Calculated properties

Sc2Pd4ZnIn (space group R-3m), Ta substituting for Sc, 1 in 8 by HSE -> substitution energy 2.07 eV